Formula  Symmetry  Functional  Electronic band gap at the r2SCAN level without SOC [eV]  measured
hexagonal Sr2NO6H3  P-62m  DFT-r2SCAN  3.37  -
rhombohedral AuK3Se2  R-3c  DFT-r2SCAN  2.59  -
GeO2  P1  DFT-r2SCAN  4.07  GeO2 (rutile, P42/mnm): band gap = 4.68 eV
tetragonal ordered Rb2Te0.5Se0.5  P4/mmm  DFT-r2SCAN  2.23  -
triclinic C12H16B2CaO6  P-1  DFT-r2SCAN  4.43  -
Tl2Sc2SnSe6  C2/m  DFT-r2SCAN  0.29  -
orthorhombic HfCu2Rb2Te4  C222  DFT-r2SCAN  1.54  -
rhombohedral Au3Rb2CsSb2  R-3m  DFT-r2SCAN  1.28  -
orthorhombic Sr2PO4Cl  Pbcm  DFT-r2SCAN  5.76  -
haidingerite (CaHAsO4·H2O)  -  DFT-r2SCAN  5.03  -
orthorhombic Ga4Sb2O9  Pbam  DFT-r2SCAN  3.28  -
rhombohedral KRbHF  R3m  DFT-r2SCAN  3.85  -